Task: estimate the PBEsol ΔSCF on r2SCAN+rVV10 geometries result for a C atom (in C5H3F6O2; bonded to H, O and 2 C) of reacted hexafluoroacetylacetone (enol) (turned into C5H3F6O2 (with H from the slab, on Si)) on H-terminated Si0.5Ge0.5(100)-(2×1) (one H per dimer atom) (adsorption density 0.82 nm⁻²) (remark: not checked against measurements; one random arrangement of the alloy; other products may be lower).
Answer: C 1s core-level shift (CLS) with respect to the C atom of the free Hhfac molecule that is bonded to O and 2 C and lies 1.23, 1.43 and 1.54 Å from its heavy neighbours -2.49 eV

Q: What does r2SCAN on HSE06 geometries give for Cu replacing In in bixbyite In2O3 (charge +1, spin 3/2, on the In site with 6 O at a mean 2.18 Å, about C1 symmetry, nucleus: In with 6 O at 2.11 to 2.26 Å, 3.97 Å from the atom with the most spin) (remark: the ground state is unsure)?
A: The indium-115 quadrupole coupling constant eQV_zz/h is -122 MHz and the atomic spin population (Voronoi partitioning) is -0.006 electrons.

Q: What does B2GP-PLYP-D3(BJ)//ωB97X-D3(BJ) give for the gas-phase dissociative electron attachment e⁻ + B(CH2SiMe3)Cl2 → B(CH2SiMe3)Cl⁻ + Cl (remark: not checked against measurements)?
A: The thermodynamic threshold energy at 0 K is 4.61 eV.

Task: estimate the PBE0-D3(BJ) result for the gas-phase reaction Ga(nacnac)3 → Ga(nacnac)2 + nacnac (nacnac: N,N'-dimethyl-2,4-pentanediiminato).
Answer: reactant Ga-N distance to the leaving group 2.104 Å, Wiberg-Mayer bond order to the leaving group (total) 0.96, Bader fragment charge of the leaving ligand before dissociation -0.62 e and electronic dissociation energy to unrelaxed fragments 420 kJ mol⁻¹